With RPBE//r2SCAN+rVV10, we obtain for the etch step (*Si)3SiH + HBr(g) → (*Si)3SiBr + H2(g) (HBr replacing H) on mono-H-terminated Si(111), one H per top-layer Si (simulation cell with a 1.15 nm² cross-section parallel to the surface) (remark: not checked against measurements) a ΔE_ads before reaction (negative if bound) of 0.05 eV, an overall reaction energy, separated reactants to separated products of -0.69 eV, an energy change from the separated reactants to the products as adsorbed, desorption not included of -0.69 eV and a desorption energy (E_des) of the gas-phase product of -0.01 eV.

Calculations on the etch step (*O)2Si(OH)2 + HF(g) → (*O)SiF(OH)2 + *OH (HF breaking the Si-O back bond; once the site has reacted with 1 H2O) on a-SiO₂ surface with OH coverage of 4.1 nm⁻² (at the silicon atom originally bound to oxygen at 1.61, 1.63, 1.63 and 1.63 Å, with the 1.63 Å bond being cleaved, 1.45 nm² slab model) with HSE06-D3(BJ)//r2SCAN+rVV10 with a ωB97M-V cluster correction (remark: not checked against measurements; one patch of a glass that a learned potential made; one site of one small amorphous model; the surface is metastable, as it has a lower form) yield a ΔE_ads prior to reaction (< 0 when bound) of -0.57 eV and a product energy relative to the separated reactants of -0.36 eV.